[optB88-vdW//r2SCAN+rVV10] pristine Ru(0001), reaction C4H10N* + H2O → BuNH2 + OH* at a full inhibitor layer of butylamine (bound by BuNH2 → C4H10N* + ½ H2; 2.5 per nm²), A = 1.57 nm² per cell (remark: r2SCAN+rVV10 missed its lab check on layers' densities and losses): reaction energy from the separated reactants to the adsorbed products = -0.96 eV, reaction energy between isolated reactants and isolated products = 0.32 eV, energy cost of desorbing the volatile by-product = 1.29 eV
[rev-vdW-DF2] reaction MoCp2* → Mo(Cp)* + (Cp)* on Mo(110) (remark: this method puts whole depositions too far uphill): energy of reaction with all species adsorbed separately = -0.10 eV